First-principles data

## InScAl2Sb4 (indium scandium aluminum antimonide) in No. 82, on the lattice of InGaAl2Sb4
PET-OMat-S (machine-learned potential) results
remark: without LO-TO splitting
highest Γ-point phonon frequency: 311 cm⁻¹

## TiMo4Al3 intermetallic in No. 139
PET-OMat-S (machine-learned potential) results
remark: without LO-TO splitting
highest Γ-point phonon frequency: 375 cm⁻¹

## AlZnBO4 in No. 82, +1.6% biaxial strain in the (001) plane
r²SCAN results
remark: without LO-TO splitting
highest Γ-point phonon frequency: 931 cm⁻¹

## rock-salt scandium monophosphide
PET-OMat-S (machine-learned potential) results
remark: without LO-TO splitting
highest Γ-point phonon frequency: 272 cm⁻¹

## TiIrZnCu intermetallic in No. 216
PET-OMAD-S (machine-learned potential) results
remark: without LO-TO splitting
highest Γ-point phonon frequency: 262 cm⁻¹

## SrMgZnGa2 intermetallic in No. 119, at 1 GPa
r²SCAN results
remark: without LO-TO splitting
highest Γ-point phonon frequency: 254 cm⁻¹

## Pb2In2O5 (lead indium oxide) in No. 123
MACE-MPA-0 (machine-learned potential) results
remark: without LO-TO splitting
highest Γ-point phonon frequency: 652 cm⁻¹

## TiW2Mo2C5 (titanium tungsten molybdenum carbide) in No. 156
MACE-MPA-0 (machine-learned potential) results
remark: without LO-TO splitting
highest Γ-point phonon frequency: 619 cm⁻¹